| crystal | symmetry | case | functional | remark | result |
|---|---|---|---|---|---|
| gas-phase reaction In(OtBu)3 → In(OtBu)2 + OtBu | - | - | r2SCAN-D4//PBE0-D3(BJ) | not checked against measurements | bond dissociation enthalpy at 298 K 279.8 kJ/mol |
| reaction Ru(dmbd)(CO)3* → Ru(CO)3* + dmbd* on Ru(0001) precovered with 0.6 dmbd per nm² | - | 1.59 nm² cell, dmbd: 2,3-dimethylbutadiene | rev-vdW-DF2 | this method missed its lab check on clean surfaces' barriers; DFT didn't follow the whole path | Ea,app (from the gas-phase reactant) -2.37 eV |
| two-atom system of uncharged Ne and Cl in free space | - | state: lowest found, energy reference: free atoms | scalar-relativistic Hartree-Fock | not checked against measurements | interaction potential at an internuclear distance of 1.5 Å 7.076 eV; interaction potential at an internuclear distance of 1.6 Å 5.037 eV; interaction potential at an internuclear distance of 1.8 Å 2.496 eV; interaction potential at an internuclear distance of 2 Å 1.211 eV; interaction potential at an internuclear distance of 2.2 Å 0.578 eV; interaction potential at an internuclear distance of 2.4 Å 0.271 eV |
| amorphous InGaZnO4 (cooled at 270 K/ps) | - | O atom (bonded to 1 In and 2 Ga; 1.90 Å from the defect) at an O vacancy holding one H (charge +1; as H on metal; the missing O was bonded to 2 In and 1 Ga; nearest metals Ga at 1.5 Å, In at 2.2 Å, In at 2.7 Å, Ga at 3.5 Å and Ga at 3.6 Å) | r²SCAN | not checked against measurements; a learned potential made the glass; without the cell's charged background, about 0.2 eV higher per unit of positive charge; with the core hole its sign may differ | initial-state O 1s core-level shift (CLS) from the mean O binding energy in the defect-free film 0.17 eV; initial-state contribution to the O 1s binding energy shift, referenced to the same atom with no defect present 0.07 eV |
| gas-phase reaction Pd(Me-amd)2 + H2O → Pd(OH)(Me-amd) + HMe-amd | - | Me-amd: N,N'-dimethylacetamidinato | transition-state theory on ωB97M(2)//PBE0-D3(BJ) | not checked against measurements; the saddle lies below the separated products; the barrier from the reactants' complex may be much higher | log10 of the pseudo-first-order rate constant in s⁻¹ at 100 Pa of co-reactant and 200 °C -6.2; log10 of the pseudo-first-order rate constant in s⁻¹ at 100 Pa of co-reactant and 300 °C -3.3; log10 of the pseudo-first-order rate constant in s⁻¹ at 100 Pa of co-reactant and 400 °C -1.3 |
| α-quartz SiO2 | P3221 | substitutional nitrogen impurity at the oxygen site paired with a substitutional gallium impurity at the silicon site (N_O–Ga_Si), charge 0, spin 1, about C1 symmetry, nucleus: O with 1 Si at 1.59 Å and 1 Ga at 1.77 Å, 2.8 Å from the atom with the most spin | r2SCAN on HSE06 geometries | - | e²qQ/h for ¹⁷O -4.53 MHz; integrated spin magnetization in the atom's Voronoi volume 0.058 electrons |
| P42/nmc tetragonal HfO2 containing 6.25% silicon on the metal sites | - | on a (111) polar-phase template at -1% epitaxial strain, in its own energetically favored orientation, one Hf30Si2O64 quasirandom configuration | PBEsol | not checked against measurements; the tetragonal cell is distorted, and is tetragonal only on average | orientationally averaged ε∞ 5.00 |
| AlN(10-10) with 1 ML OH atop surface Al and 1 ML H atop surface N (one per site) | - | band of the N-H stretch of weakly hydrogen-bonded NH bonded to three Al (6 modes per cell), cell covering 0.9 square nanometres | PBEsol | - | mean internuclear distance r of the bonds taking part in the stretch 1.041 Å |
| Si | - | substitutional iridium impurity (Ir_Si), charge 0, spin 1/2, about C3v symmetry, nucleus: Si with 4 Si at 2.35 to 2.36 Å, 3.95 Å from the atom with the most spin, mean of 3 alike | DD-PBE0 on HSE06 geometries | - | integrated spin magnetization in the atom's Voronoi volume 0.044 electrons |
| interstitial H at the Σ11 (113)[1-10] symmetric tilt grain boundary in L12 Al3Sc | - | 1.81 solute atoms/nm² | PBEsol + Landauer transport | the same calculation in r2SCAN missed its lab check on pure metals' clean boundaries; may not be converged | solute-induced increase in specific grain boundary resistance -0.4 fΩ m²; specific resistance 1.32 fΩ m²; 1 − T̄ (T̄ = mean electron transmission probability) 43.1 %; areal Landauer conductance 0.3274 ×10¹⁵ S/m² |
| wurtzite GaN | P63mc | Ge on Ga's site next to interstitial H, net spin 1 μB at charge +1 and 0 μB at charge 0, in a metastable form at charge 0 | r²SCAN | one charge is never the lowest (negative U); the pair isn't bound at some charges | offset ΔQ of the potential energy curve minima for charge states +1 and 0 2.19 amu^½ Å; maximum atomic displacement between charge states +1 and 0 0.21 Å |
| CH3C(CH2)CH3 adsorbed on Mo/N-terminated β-Mo2N(001) | - | - | rev-vdW-DF2 | this method missed its lab check | adsorption energy, with more negative values meaning stronger binding -1.43 eV; formation energy with CH4(g) and H2(g) as reference states 1.86 eV |
| hydroxylated monoclinic ZrO2(-111) facet bearing 4.5 bridging OH groups per square nanometer | - | reaction Ru(dmbd)(CO)3 → RuC9H10O3* (in which its C bonds to the surface's O; Ru(dmbd)(CO)3 = tricarbonyl(2,3-dimethylbutadiene)ruthenium), cell footprint 1.33 nm² | ωB97M-V//r2SCAN+rVV10 | r2SCAN+rVV10 missed its lab check on barriers | activation barrier from the adsorbed state 1.10 eV; TS energy relative to separated reactants 0.08 eV |
| F-transfer step from adsorbed CF2O to the Rh(211) surface, CF2O* → CFO* + F* | - | - | harmonic transition-state theory on rev-vdW-DF2 | this method missed its lab check on barriers | decadic logarithm of the forward rate coefficient in s⁻¹ at 200 °C 10.8; decadic logarithm of the forward rate coefficient in s⁻¹ at 300 °C 11.2; decadic logarithm of the forward rate coefficient in s⁻¹ at 400 °C 11.5; log10 of the site-normalized backward rate constant in s⁻¹ at unit coverages, 300 °C 1.3; log10 of the reactive sticking coefficient at 300 °C 0.0 |
| Si vacancy near the Si4O5N2/Si(001) interface | - | d = 5.0 Å into Si from interface 2, 4 bonded Si neighbours | HISS | one site in one model; shallow levels aren't counted; the defect moves or rebonds away from this site; a nearby site is lower; a lower state of another sort isn't counted | stable charge state at the Si VBM 1 e; stable charge q with the Fermi energy at the bottom of the Si conduction band -1 e |
| orthorhombic LuNiGe3 | Cmmm | r2SCAN cell and atomic positions, with b > a > c | r2SCAN + Boltzmann transport with a constant relaxation time | this method missed its lab check on Hall coefficients for a constant mean free path; a component's sign depends on the scattering that is assumed; so anisotropic that a polycrystal's value can lie far from the mean | initial slope dρ_H/dB of the ordinary Hall resistivity for B ∥ a at 295 K (negative if electron-like) 1.35 ×10⁻¹⁰ m³/C; ordinary RH at 295 K (H ∥ b, low-field limit, negative if electron-like) 2.36 ×10⁻¹⁰ m³/C; RH (ordinary, B → 0, B ∥ c, T = 295 K, negative if electron-like) 1.32 ×10⁻¹⁰ m³/C; direction-averaged ordinary low-field Hall coefficient RH at 295 K (negative for electrons) 1.68 ×10⁻¹⁰ m³/C |
| Si–Si bond scission by OH⁻ in water for the silicon model cluster Si(OH)3–SiH2OH | - | 3 extra explicit H2O, [etchant] = 1 M, associative pathway | ωB97M-V/SMD//B3LYP-D4 | this method missed its lab check | Gibbs energy change ΔG for forming the prereaction complex from the separated reactants at 25 °C -16.7 kJ/mol; ΔG_TS1 relative to the sum of the isolated reactants (Si–O bond making, T = 25 °C) 28.5 kJ/mol; free-energy difference at 25 °C (first intermediate, an adduct, minus separated reactants) 3.7 kJ/mol; G(TS2) − G(separated reactants) for the Si–Si bond-breaking step at 25 °C 22.7 kJ/mol; relative Gibbs energy ΔG of INT2 (bond cleaved, incoming group bound to the central atom, 25 °C, separated reactants as zero) -16.9 kJ/mol; free energy of the third activated complex (H transfer) relative to the sum of the individual reactant free energies at 25 °C -16.7 kJ/mol |
| gaseous WMe3 | - | name: trimethyltungsten | ωB97M-V without VV10//ωB97X-D3(BJ) | - | permanent electric dipole moment 0.41 D |
| amorphous Al2O3 surface with an OH density of 7.2 nm⁻² | - | reaction [CH3O3S]* + MoO2Cl2 → Cl* + [CH3O3S]MoO2Cl at a full inhibitor layer of methanesulfonic acid (bound by MeSO3H + OH* → CH3SO3* + H2O; 3.6 per nm²), less one molecule per cell,, cell footprint 1.11 nm² | r2SCAN+rVV10 | one patch of a glass that a learned potential made; the slab has a lower form | r‡(Mo–O) for the reacting atoms 2.15 Å; r‡(Cl–Al) for the reacting atoms 2.37 Å; r‡(Mo–Cl) for the reacting atoms 2.50 Å; r‡(O–Al) for the reacting atoms 2.31 Å |
| the gas-phase dissociation CHF2CF2CH2F → CHF2CF2 + CH2F | - | parent molecule: 1,1,2,2,3-pentafluoropropane | CCSD(T)//ωB97X-D3(BJ) | not checked against measurements | D_0 4.08 eV |
| self-trapped holes (a peroxide at charge +2) in amorphous Ga-Zn oxide (Ga:Zn = 2:1) | - | on atoms within a few Å of an O site at the top of the valence band, originally bonded to Ga at 1.85 Å, Zn at 1.91 Å, Zn at 1.94 Å, Fermi level at the conduction band minimum, against the perfect film | DD-PBE0 | a learned potential made the glass; not checked against measurements, and a related check on crystals missed; one site in one model | formation energy in charge state +2 6.68 eV |
| the aqueous cleavage of the Si-N bond of SiF3-NHSiH3 (a cluster model of silicon nitride) by HF2⁻ | - | 3 further explicit waters, etchant at 1 mol/L, associative path | PBE0-D3(BJ)/SMD//B3LYP-D4 | this method missed its lab check; the change with temperature is unreliable; ωB97M-V's Si-N barriers are far below those from measured etch rates | log10 of the Eyring rate constant per bond (s⁻¹) at 80 °C and 1 M etchant 7.6 |
| oxygen transfer from adsorbed CO2 to the N-terminated ε-TaN(10-11) surface to form adsorbed CO | - | - | rev-vdW-DF2 | this method missed its lab check | ETS − EIS, with the adsorbed reactant as initial state 0.12 eV; Ea,app (from the gas-phase reactant) -2.45 eV |
| amorphous HfO2 with 6.7 OH per nm² | - | inhibitor layer of butylphosphonic acid (bound by BuPO3H2 + OH* → PC4H10O3* + H2O), 1.19 nm² cell | HSE06-D3(BJ)//r2SCAN+rVV10 | r2SCAN+rVV10 missed its lab check on layers' densities and losses; one patch of a glass that a learned potential made; sensitive to the site; some protons have moved | saturation packing density, limited by available sites or by a loss of over 1.2 eV in energy gain relative to the first molecule 4.2 molecules per nm² |